Computed values

Compound; Space group; Case; Functional; Remark; Result
MgO(111) bearing 13.1 bridging OH per nm²; -; band of the O-H stretch of OH bonded to three Mg (9 modes per cell) at the reacting site before the step O-H* + Hf(NMe2)4 → O-Hf(NMe2)3* + HNMe2, cell covering 0.9 square nanometres; rev-vdW-DF2; -; average length of the stretching bonds 0.964 angstrom
beta-Si3N4; #176; Tc_Si, charge -2, spin 1/2, about C1 symmetry, nucleus: Si with 4 N at 1.65 to 1.77 Å, 3.06 Å from the atom with the most spin; r2SCAN on HSE06 geometries; the isotropic part lacks core polarization; "isotropic hyperfine constant a(²⁹Si) -44.7 MHz; anisotropic HF interaction constant b for ²⁹Si (defined by A∥ = a + 2b) -1.78 MHz"
ScF3(100) at its fivefold site; -; reaction Sc* + 3 F* + 3 Ga(NMe2)3(g) → Sc vacancy + Sc(NMe2)3(g) + 3 GaF(NMe2)2(g) at a top Sc atom (originally bonded to 5 F), 1.62 nm² cell; r2SCAN+rVV10; "this method missed its lab check on which materials etch; includes a rearrangement of the surface; the vacancy's form may be peculiar to r2SCAN+rVV10"; overall reaction energy, normalised to the number of atoms removed 7.31 eV
theta-Al2O3; -; Hf_Al, 6-fold O-coordinated Al site, mean distance 1.93 Å, total magnetic moment 1 μB for q = 0 and 0 μB for q = -1; DD-r2SCAN; such barriers missed their lab check, and real ones can be far lower; "classical electron capture barrier at charge 0 from the configuration coordinate diagram 0.02 eV; Marcus activation energy for electron capture by the defect in charge state 0 0.02 eV"
Si3N4 on polar-face Al0.25Ga0.75N; -; "N atom (bonded to 3 Ga at 1.84 to 1.85 Å; 0.0 Å from the defect's centre; 1.0 Å into the Al0.25Ga0.75N from the interface at the N face (000-1) of Al0.25Ga0.75N) at an N dangling bond (backed by three Ga) (charge -1; 1.0 Å into the Al0.25Ga0.75N from the interface at the N face (000-1) of Al0.25Ga0.75N) in a stack"; r2SCAN ΔSCF on HSE06 geometries; "atoms' shifts narrowly missed their lab check; one small model of the interface"; ΔE_B(N 1s) with respect to the mean E_B inside the Al0.25Ga0.75N without the defect -1.47 eV
zincblende GaP; #216; Si_P, charge 0, spin 1/2, about Cs symmetry, nucleus: Ga with 3 P at 2.34 to 2.36 Å and 1 Si at 2.45 Å, 2.45 Å from the atom with the most spin; HSE06; "probably depends on the cell's size; sensitive to the k-mesh; the isotropic part lacks core polarization"; "⁶⁹Ga principal hyperfine coupling constant (smallest in magnitude) -15.8 MHz; intermediate-magnitude principal value of the ⁶⁹Ga hyperfine tensor -17.2 MHz; gallium-69 hyperfine parameter along the principal axis of strongest coupling 105 MHz"
amorphous oxide with a metal composition of In:Ga:Zn = 2:3:1; -; "O atom (bonded to 2 In and 1 Ga; 2.35 Å from the defect) at an O vacancy (charge 0; the missing O was bonded to 2 In, 1 Ga and 1 Zn; nearest metals Zn at 1.6 Å, Ga at 1.7 Å, In at 2.4 Å, In at 2.6 Å and In at 3.5 Å)"; r2SCAN; "not checked against measurements; a learned potential made the glass; with the core hole its sign may differ"; "O 1s BE shift (initial state only) vs. mean O BE of the defect-free film 0.19 eV; O 1s BE shift (initial state only, same atom, defective minus pristine) 0.20 eV"
the gas-phase protolysis WHCl4 + H2 → WH2Cl3 + HCl; -; -; transition-state theory with Eckart tunneling on CCSD(T)//ωB97X-D3(BJ) (ωB97X-V for some structures); "the same calculation in ωB97M-V missed its lab check on rates; strong spin-orbit coupling is left out; its basis overbinds saddles with such heavy atoms, so the barrier is probably too low"; "log10 k_HPL at 100 °C (k in cm³/molecule/s) -24.5; log10 k_HPL at 200 °C (k in cm³/molecule/s) -21.9; log10 k_HPL at 300 °C (k in cm³/molecule/s) -20.1; log10 k_HPL at 400 °C (k in cm³/molecule/s) -18.9"
amorphous InGaZnO4 (cooled at 3 K/ps); -; "Ga atom (bonded to 4 O; 3.73 Å from the defect) at interstitial H (charge +1; as a hydroxyl; nearest metals Ga at 2.2 Å, Zn at 2.4 Å, Zn at 2.4 Å, Zn at 2.5 Å and In at 2.7 Å)"; LAK on r2SCAN geometries; "such values missed their lab check; a learned potential made the glass"; ⁷¹Ga quadrupole coupling C_Q (eQV_zz/h) -10.9 MHz
second transition state in the aqueous cleavage of the Si-O bond of Si-OH at a bridgehead of the cage Si(OSiH2O)3SiH (a cluster model of SiO2) by water (helped by H3PO4); -; "3 further explicit waters, etchant at 1 mol/L, associative path; at this point: Si-O breaks and 2 H transfers"; B3LYP-D4/C-PCM; -; "Si–O_LG distance (LG: leaving group) 1.802 angstrom; magnitude of the imaginary wavenumber 427 cm⁻¹"
ordered ZnSe0.25S0.75; #215; Sc_Zn, alloy with an ordered atomic arrangement; r2SCAN with HSE06 band edges + a polaron self-interaction correction; "such peaks were too low in GaN; this method missed its lab check on levels"; peak photon energy emitted if hole capture by the 0 charge state is radiative 2.18 eV
w-ZnO:Cd with Cd at 8.33% of cation sites; -; (0001) thin film under 0% biaxial strain, one quasirandom Zn44Cd4O48 supercell; r2SCAN+rVV10; -; "effective coordination number of Zn 4.0; average first-shell bond length of Zn 1.969 angstrom; effective coordination number of Cd 4.0; average first-shell bond length of Cd 2.166 angstrom; effective coordination number of O 3.9; average first-shell bond length of O 1.978 angstrom"